{"compound": "ferroelectric LiNbO3", "space_group": "R3c", "system": "P on Li's site", "method": "DD-RSH-CAM", "double donor level (2+/1+) below Ec [eV]": 1.07, "donor level (1+/0) below Ec [eV]": 0.23}
{"compound": "β-Si3N4(0001) with 6.0 NH2 and 6.0 NH per nm²", "system": "band of the scissor of NH2 bonded to Hf and Si (3 modes per cell) at the reacting site after the step N-H* + HfCl4 → N-HfCl3* + HCl, 1.5 nm² cell", "method": "r2SCAN+rVV10", "remark": "not checked against measurements; the product may have lower forms", "infrared intensity per cell for polarization perpendicular to the surface [km/mol]": 29}
{"compound": "InAl3P4", "space_group": "P-43m", "system": "interstitial Co, an ordered alloy, in the growth that favours it most, with chemical potentials relative to the elements of -0.33 eV for Co", "method": "r2SCAN with HSE06 band edges", "remark": "a lower state may be missing; not checked against measurements", "ΔEf(q = +2) with the Fermi energy at the VBM [eV]": 0.25, "ΔEf(q = +1) with the Fermi energy at the VBM [eV]": 0.66, "ΔEf(q = 0) with the Fermi energy at the VBM [eV]": 2.27, "ΔEf(q = -1) with the Fermi energy at the VBM [eV]": 4.40, "defect formation energy at mid-gap [eV]": 1.86}
{"compound": "an O vacancy with added 2 H near the interface of Al2O3 on GaN(0001)", "system": "2.7 Å into the amorphous Al2O3 from interface 1, the Ga face, (0001), of GaN against Al2O3", "method": "r2SCAN meta-GGA", "remark": "one site in one model; the passivant doesn't stay bonded at the defect; includes a wider rearrangement of the stack; the same calculation in HSE06 missed its lab check", "ε(+4/+2) − E_VBM, GaN [eV]": 0.72}